Computed values

We ran DFT-r2SCAN on the (010) surface of CrB-type niobium monoboride (Cmcm) and found that its work function Φ is 3.9 eV. When NbB (Cmcm) is measured, the work function is 3.61 eV (298 K). When the (010) surface of ErScNi (Pmc2₁) (different cut, spin-unpolarized) is calculated with DFT-r2SCAN, the work function Φ is 2.8 eV. When the (0001) surface of Hf₃N (P6₃22) is calculated with DFT-r2SCAN, the work function Φ is 4.5 eV. We ran r2SCAN+rVV10 on the (0001) surface of CoTe₃ (P3̄1m) (spin-restricted) and found that its work function Φ is 5.3 eV. When the (102) surface of Mo₃GaSi₅ (Pnma) is calculated with DFT-r2SCAN, the work function Φ is 4.7 eV. When the (201) surface of MgSiB₂ (P4₂/mmc) is calculated with DFT-r2SCAN, the work function Φ is 3.6 eV. We ran DFT-r2SCAN on the (112) surface of Th₃Si₄ (Immm) and found that its work function Φ is 3.5 eV. When the (211) surface of V6TcRh (I4/mmm) is calculated with DFT-r2SCAN, the work function Φ is 3.9 eV. We ran DFT-r2SCAN on the (113) surface of Mg₂CuIn₈ (P4/mmm) and found that its work function Φ is 3.9 eV. We ran DFT-r2SCAN on the (110) surface of polarite (PdBi) and found that its work function Φ is 4.3 eV. We ran DFT-r2SCAN on the (112̄0) surface of Pd₈InB (P3̄1m) and found that its work function Φ is 4.8 eV. When the (211) surface of TaBe₂ (Fd3̄m) is calculated with DFT-r2SCAN, the work function Φ is 4.2 eV. When the (011̄5) surface of LaCu₃ (R3̄m) is calculated with r2SCAN+rVV10, the work function Φ is 3.0 eV. We ran DFT-PBEsol on the (213) surface of Ta₃Re₄Al (I4/mmm) and found that its work function Φ is 4.3 eV. When the (101) surface of RhPdP (Pnma) is calculated with DFT-r2SCAN, the work function Φ is 4.8 eV. When the (201) surface of PdPt₃Hg₄ (P4/mmm) is calculated with DFT-PBEsol, the work function Φ is 5.0 eV. We ran DFT-r2SCAN on the (10-1) surface of Ni5Si4 (P21/m) (no spin) and found that its work function Φ is 4.7 eV. We ran DFT-r2SCAN on the (001) surface of Co₃Ni₂Pt (P1̄) and found that its work function Φ is 5.1 eV. We ran r2SCAN+rVV10 on the (110) surface of Re₂Ga₃ (I4/mmm) and found that its work function Φ is 4.8 eV. When the (112̄0) surface of RbW₃Te₃ (P6₃/m) is calculated with r2SCAN+rVV10, the work function Φ is 3.6 eV. We ran DFT-r2SCAN on the (110) surface of LiBaSrOsO6 (F-43m) and found that its work function Φ is 4.5 eV. We ran DFT-r2SCAN on the (210) surface of Mo₃Ru (Pm3̄n) and found that its work function Φ is 4.4 eV. We ran DFT-r2SCAN on the (010) surface of Sc₂GaAs (Cmcm) and found that its work function Φ is 4.1 eV. When the (001) surface of Ca₅Au₂Sb (I4/mcm) is calculated with DFT-r2SCAN, the work function Φ is 3.5 eV.